Simulation summary

compound & symmetry & method & result & experiment \\
\hline
Hf2 Os1 W1 & Fm$\bar{3}$m & DFT-r2SCAN & calculated density 17.34 g/cm^3; energy above the convex hull of competing phases 230 meV/atom; cohesive energy 7.45 eV/atom; DOS at the Fermi level 0.88 per eV per atom & - \\
In4 Se3 Te2 & P$\bar{3}$m1 & rev-vdW-DF2 & calculated density 6.34 g/cm^3; energy above the convex hull of competing phases 24 meV/atom; DOS at the Fermi level 0.28 per eV per atom & - \\
aragonite-type lanthanum orthoborate & - & DFT-r2SCAN & calculated density 5.30 g/cm^3; energy above the convex hull of competing phases -69 meV/atom; cohesive energy 7.07 eV/atom & LaBO3 (high-temperature monoclinic, P21/m): density 5.06 g/cm³ (directly measured density) \\
Be4 C5 Ti3 & R$\bar{3}$m & DFT-r2SCAN & calculated density 3.91 g/cm^3; energy above the convex hull of competing phases 11 meV/atom; cohesive energy 6.22 eV/atom; DOS at the Fermi level 0.09 per eV per atom & - \\